Relaxed structures from a DFT study of gaseous LaEt2(NH2); name: amidodiethyllanthanum

They can include metastable forms and fragments. An ion may have rearranged or come apart. Learned potentials proposed many of the starting structures.

The neutral form of LaEt2(NH2) (4 C, 12 H, 1 La and 1 N atoms, singlet), relaxed in ωB97X-D3(BJ):
18
pbc="F F F"
La 0.676 0.28 -0.018
C -0.292 -1.742 1.834
C 0.763 -2.079 0.783
H 0.15 -1.536 2.823
H -1.088 -2.492 1.982
H -0.897 -0.807 1.602
H 0.367 -2.789 0.034
H 1.654 -2.531 1.246
C -1.634 1.294 -1.463
C -0.453 0.673 -2.205
H -1.696 1.008 -0.365
H -1.59 2.396 -1.45
H -2.637 1.012 -1.825
H -0.064 1.356 -2.976
H -0.745 -0.272 -2.698
N 2.205 1.816 0.778
H 2.41 2.731 0.388
H 2.871 1.681 1.532

The cation of LaEt2(NH2) (4 C, 12 H, 1 La and 1 N atoms, charge +1, doublet), relaxed in ωB97X-D3(BJ):
18
pbc="F F F"
La -0.137 0.268 -0.958
C 1.569 2.316 0.042
C 1.028 1.196 0.924
H 1.099 2.371 -0.996
H 1.382 3.331 0.421
H 2.646 2.224 -0.164
H 0.326 1.572 1.687
H 1.83 0.64 1.433
C -0.504 -2.23 0.489
C 0.057 -2.6 -0.845
H -0.582 -3.131 1.129
H 0.146 -1.543 1.068
H -1.53 -1.823 0.431
H 1.13 -2.81 -0.945
H -0.6 -3.013 -1.621
N -2.242 0.939 -0.759
H -2.577 1.471 0.041
H -3.039 0.822 -1.378

The anion of LaEt2(NH2) (4 C, 12 H, 1 La and 1 N atoms, charge -1, doublet), relaxed in ωB97X-D3(BJ):
18
pbc="F F F"
La 0.051 0.538 0.897
C 0.034 -2.429 1.291
C 1.281 -1.582 1.591
H -0.803 -2.172 1.974
H 0.153 -3.529 1.369
H -0.352 -2.247 0.264
H 2.123 -1.887 0.94
H 1.607 -1.725 2.64
C -1.317 1.649 -1.77
C -1.213 0.194 -1.289
H -1.551 2.348 -0.937
H -0.357 1.998 -2.193
H -2.093 1.847 -2.539
H -0.819 -0.458 -2.092
H -2.223 -0.194 -1.034
N 1.567 2.248 0.381
H 1.448 2.975 -0.318
H 2.463 2.425 0.825
